Calculated properties

Crystal; Method; Energy difference ΔE with respect to the starting configuration [eV]
Si: silicon with 3 H added, structure 85332a; PBEsol; -0.54